Computed values

Formula  System  Method  Remark  Relative energy of the final state (zero = neutral passivated site alone + HCl gas) [eV]
a Si dangling bond (backed by two Ge and one O) near the interface of HfO2/SiO2 on Si0.75Ge0.25(001) strained to Si  0.4 Å into the Si0.75Ge0.25 from interface 4, the lower (001) face of Si0.75Ge0.25 against SiO2, total charge 0, reaction: among the atoms of Si-H + HCl, a step that breaks Si-H, O-H and Hf-Cl and forms Si-Cl and H-H  DFT (r2SCAN)  one path at one site in one model; the products have a lower arrangement; not checked against measurements  -0.50